Simulation summary

Q: What does optB88-vdW//r2SCAN+rVV10 give for the reaction Ru(tmm)(CO)3 → Ru(tmm)(CO)2* + CO* (Ru(tmm)(CO)3 = tricarbonyl(trimethylenemethane)ruthenium) at a full inhibitor layer of CF3C2H4SH (bound by CF3C2H4SH → C3H4SF3* + ½ H2; 5.6 per nm²), less one molecule per cell, on bare TiN(100) (1.78 nm² cell) (remark: not checked against measurements; a structure isn't fully relaxed; from a constrained structure, not a true saddle; its electronic state is in doubt)?
A: The activation energy from the adsorbed state is 3.27 eV.

Task: estimate the transition-state theory on rev-vdW-DF2//r2SCAN+rVV10 result for the reaction O-H* + MoCl5 → O-MoCl4* + HCl on aminated monoclinic HfO$_2$(001) with 3.8 × 10¹⁴ cm⁻² bridging NH$_2$ and 3.8 × 10¹⁴ cm⁻² bridging OH (1.06 nm² cell, gas at 10 Pa) (remark: this method missed its lab check on sticking probabilities; the adsorbed molecule has a nearly broken bond; the slab has a lower form; with estimated vibrations).
Answer: log10 of the net rate per site in s⁻¹ at 150 °C, ignoring competing reactions 4.2, log10 of the net rate per site in s⁻¹ at 250 °C, ignoring competing reactions 4.1, log10 of the net rate per site in s⁻¹ at 350 °C, ignoring competing reactions 4.1 and log10 of the net rate per site in s⁻¹ at 450 °C, ignoring competing reactions 4.0

Q: What does ωB97M-V//r2SCAN+rVV10 with a CCSD(T) cluster correction give for the reaction MoH2(C5H5)* + H2 → MoH3(C5H5)* + H* (with that H on an atom that held the fragment) on methylated amorphous SiO2 (a model of SiOCH), with 2.8 Si-CH3 and 1.4 OH per nm², carrying the product of O-H* + MoCp2H2 → O-MoH2(C5H5)* + CpH (1.45 nm² cell) (remark: not checked against measurements; one patch of a glass that a learned potential made; the slab may have a lower form)?
A: The saddle-point energy relative to the isolated reactants is 1.25 eV and the energy of the adsorbed products relative to the separated reactants is 1.05 eV.

Q: What does r2SCAN+rVV10 give for (benzene)(1,3-cyclohexadiene)ruthenium adsorbed on bare Cu(111) slab (0.88 nm² cell)?
A: The E$_{ads}$ of the molecule (negative = bound) is -0.95 eV.

Task: estimate the rev-vdW-DF2//r2SCAN+rVV10 result for the reaction C5H7N2* + H2O → IMe + OH* at a full inhibitor layer of 1,3-dimethylimidazol-2-ylidene (bound by IMe → C5H7N2* + ½ H2; 3.4 per nm²) on bare W(110) slab (1.48 nm² cell) (remark: r2SCAN+rVV10 missed its lab check on layers' densities and losses).
Answer: ΔE$_r$ for non-interacting reactants going to non-interacting products, with the surface annealed 0.71 eV

Task: estimate the optB88-vdW//r2SCAN+rVV10 result for the reaction [C4H11O3Si]H* + HfCl4 → [C4H11O3Si]HfCl3* + HCl at a full inhibitor layer of butyltrihydroxysilane (bound by Si(nBu)(OH)3 → SiC4H11O3* + ½ H2; 5.1 per nm²) on bare Ru(0001) (1.57 nm² cell) (remark: not checked against measurements).
Answer: saddle-point energy relative to the isolated reactants 0.83 eV, activation energy from the adsorbed state 1.32 eV, energy of the adsorbed products relative to the separated reactants 0.78 eV and reaction energy between isolated reactants and isolated products 0.68 eV